Computed values

We ran r2SCAN on the (001) surface of GaTi2TaO8 [P2/m] and found that its E_vac − E_VBM is 7.7 eV. When Ti2SiS5 [R-3m] is calculated with r2SCAN+rVV10, the net spin moment is 0.0 μ_B/atom. We ran r2SCAN on RuBiO4 [Pna21] and found that its V/N is 13 Å^3/atom. We ran r2SCAN on LuSc3O6 [Ibca] and found that its formation enthalpy is -3.8 eV atom⁻¹. When germanium disulphide [Fd-3m] is calculated with r2SCAN+rVV10, the net spin moment is 0.0 μ_B/atom. We ran r2SCAN on TcNiSi2 [P21/m] and found that its net spin moment is 0.0 μ_B/atom. We ran r2SCAN+rVV10 on GeSbAsSe5 [P21] and found that its crystal density is 5.06 g/cm³, its energy relative to competing phases is 19 meV/atom and its E_coh is 3.16 eV atom⁻¹. When HfGaSbO6 [P21] is calculated with r2SCAN+rVV10, the V/N is 11 Å^3/atom.